| Crystal | Symmetry | Functional | Result |
|---|---|---|---|
| SrIrPdGe2 | P4/nmm | r2SCAN | magnitude of C_Q(Pd) 134 MHz; highest nuclear quadrupole resonance frequency of palladium 40.1 MHz |
| Fe2CoSnC | Cmmm | r2SCAN | EFG tensor eigenvalue V_zz for Sn 5.13 ×10²¹ V/m²; Sn-site field-gradient asymmetry parameter 0.45; EFG tensor eigenvalue V_zz for C 0.31 ×10²¹ V/m²; C-site field-gradient asymmetry parameter 0.43 |
| Mg2Zn2Al3 | C2/m | r2SCAN | hyperbolic window width 0.00 eV; average imaginary part of the interband relative permittivity (800–2500 nm) 59 |
| MgFeTi(PO4)3 | R3c | r2SCAN+U | avg. Bader vol. (Mg) 5.2 Å^3; avg. Bader vol. (Fe) 7.4 Å^3; avg. Bader vol. (Ti) 6.9 Å^3; avg. Bader vol. (P) 2.8 Å^3; avg. Bader vol. (O) 15.5 Å^3 |
| ZrNi2Al5 | I4/mmm | r2SCAN | D(E_F) 0.29 per eV per atom |
| Ca2Cu3Ga4Al | P-4m2 | r2SCAN | mean net atomic charge of Ca from Bader analysis 1.39 e; mean net atomic charge of Cu from Bader analysis -0.58 e; mean net atomic charge of Ga from Bader analysis -0.57 e; mean net atomic charge of Al from Bader analysis 1.23 e |
| Nb3In | Cmcm | r2SCAN | D(E_F) 0.58 per eV per atom |
| ScZr2InN | P4/mmm | r2SCAN | color coordinate L* 78; CIELAB a* (+ red, − green) -5; b* coordinate in CIELAB colour space -3; C* 6 |
| Fr2Li3At5 | C2/m | r2SCAN+rVV10 | Li–At nearest-neighbor distance 2.81 angstrom; Fr–At nearest-neighbor distance 3.92 angstrom |
| Tl3Pb2NpS6 | C2/m | r2SCAN+rVV10 | electron effective mass m_n* (density of states) 4.7 mₑ; effective density of states at the conduction band edge at 300 K 2.5e+20 per cm³; separation between the lowest conduction band and the next one of the same spin 0.05 eV; effective mass of a hole (m*_h) 3.8 mₑ; hole DOS mass m_dh 5.8 mₑ; effective DOS N_v (T = 300 K) 3.5e+20 per cm³ |
| α'-Sr2SiO4 | - | r2SCAN | avg. Bader vol. (Sr) 16.4 Å^3; avg. Bader vol. (Si) 2.7 Å^3; avg. Bader vol. (O) 15.4 Å^3 |
| La2Se2S | Cmc21 | r2SCAN+rVV10 | linear pressure coefficient of E_g -34.4 meV/GPa; computed bandgap volume deformation potential α_V 2.07 eV; computed volume deformation potential of the minimum direct band gap 3.10 eV; modulus of hydrostatic compression 60.3 GPa |